{"formula": "isolated neutral Ta–Hg diatomic system", "case": "unrestricted formalism, lowest electronic state obtained", "xc": "scalar-relativistic r2SCAN", "expectation value of S² at a separation of 2.8 Å": 3.80}
{"formula": "isolated neutral Tc–Re diatomic system", "case": "unrestricted formalism, lowest electronic state obtained", "xc": "scalar-relativistic r2SCAN", "expectation value of S² at a separation of 0.35 Å": 2.01, "expectation value of S² at a separation of 0.4 Å": 0.78, "expectation value of S² at a separation of 0.45 Å": 6.01, "expectation value of S² at a separation of 0.5 Å": 6.00, "expectation value of S² at a separation of 0.6 Å": 6.00, "expectation value of S² at a separation of 0.7 Å": 6.00}